First-principles data

- Al2Cl2IBr3 in P1: rVV10 harmonic mean of the directional hole effective masses 1.182 mₑ, Hill shear modulus 10.06 GPa, Hill Young's modulus E_H 25.84 GPa, highest Γ-point phonon frequency of the simulation cell 369.5 1/cm, AlClBr2–AlClI2 mixing energy (P1 endmembers as reference) 5.267 meV per atom, Voigt-Reuss-Hill Poisson ratio ν_VRH 0.285
- MgIrSb (magnesium iridium antimonide) in No. 216: PET-OMat-S (machine-learned potential) bulk modulus B_0 111 GPa
- V3Mo2 intermetallic in No. 166: TM density of electronic states g(E) within roughly 0.2 eV on either side of the Fermi level 0.931 states/eV per atom
- Sn2S3 (tin sesquisulfide) in No. 12: r2SCAN+D3(BJ) unit-cell edge length a 6.671 Å, lattice parameter b 3.845 Å, unit-cell edge length c 9.250 Å, mass density 4.809 g/cm³, average nearest-neighbour interatomic distance 2.640 Å, mean nearest-neighbour (NN) distance of sulfur for a coordination number of 3 2.667 Å; vs lab value: Sn2S3 (ottemannite, Pnma): density 4.806 g/cm³ (calculated from X-ray cell)
- Pb3SnTe4 (lead tin telluride) in No. 166: DFT-PBEsol computed band-gap energy 0.43 eV
- Hf3CN2 in I4/mmm: SevenNet-l3i5 (machine-learned potential) bulk modulus B_0 260 GPa
- Ba2SrWO6 (barium strontium tungsten oxide) in No. 225: G0W0+BSE ground-state direct-exciton binding energy 0.878 eV, refractive index at 589 nm including excitonic effects 2.180
- LiYS2 (lithium yttrium sulfide) in No. 141, -1.6% isotropic strain within the (001) plane: DFT-r2SCAN unit-cell edge length a 5.343 Å, unit-cell edge length c 11.34 Å, mass density 3.282 g/cm³, average nearest-neighbour interatomic distance 2.673 Å, distance from lithium to the closest atom in its first coordination shell 2.673 Å, distance from Li to its farthest first-shell neighbor 2.931 Å
- RhAg intermetallic in No. 221: rVV10 (remark: without LO-TO splitting) top zone-centre optical mode 191 1/cm
- TiIrSi (titanium iridium silicide) in No. 189: DFT-PBEsol (remark: doubtful) ρ(300 K) 159.9 μΩ·cm
- NiP2O6 (nickel metaphosphate) in No. 12, lattice parameters set to NiV2O6 values: DFT-PBEsol average nearest-neighbour interatomic distance 1.617 Å, mean P-site bond distance (CN = 4) 1.647 Å
- Cd5MgSSe5 in No. 146: DFT-HSE06 (remark: without LO-TO splitting) top zone-centre optical mode 279 1/cm